CuPb4Se4S4 (R3m, #160) (+2.4% biaxial strain in the (0001) plane) was studied in DFT (LDA), where its near-Fermi-level density of states (DOS, window half-width ≈ 0.4 eV) equals 0.621 states/eV per atom. ZrTi5N6 (C2/m) was studied in DFT-PBEsol, where its near-Fermi-level density of states (DOS, window half-width ≈ 0.4 eV) equals 0.396 states/eV per atom. the Ni-Fe compound NiFe2 (C2/m, #12) was studied in DFT-PBEsol, where its near-Fermi-level density of states (DOS, window half-width ≈ 0.4 eV) equals 1.347 states/eV per atom and its largest single-site spin moment (m_max) equals 1.601 μB. tungsten zirconium titanium silicide (WZrTi2Si8) (Amm2, #38) (on the lattice of HfZrTi2Si8) was studied in r2SCAN+SOC, where its near-Fermi-level density of states (DOS, window half-width ≈ 0.4 eV) equals 0.399 states/eV per atom. Within TPSS, thorium rhenium boride (ThReB4) (Cmmm, #65) (+2% biaxial strain in the (001) plane, other dimensions held) is found to have a near-Fermi-level density of states (DOS, window half-width ≈ 0.4 eV) of 0.275 states/eV per atom. Within TPSS, NbW2MoS8 (Pmm2) is found to have a near-Fermi-level density of states (DOS, window half-width ≈ 0.4 eV) of 0.230 states/eV per atom. tantalum niobium vanadium nitride (TaNb4VN6) (P-6, #174) (+2% uniaxial strain along [1-100], other dimensions held) was studied in DFT-PBEsol, where its near-Fermi-level density of states (DOS, window half-width ≈ 0.4 eV) equals 0.220 states/eV per atom, its E_strained − E_unstrained equals 6.493 meV atom⁻¹ and its longitudinal stress in uniaxial tension (+) or compression (−) equals 9.768 GPa. the La-Ir compound LaIr3 (R-3m, #166) was studied in PBEsol+SOC, where its near-Fermi-level density of states (DOS, window half-width ≈ 0.4 eV) equals 0.901 states/eV per atom.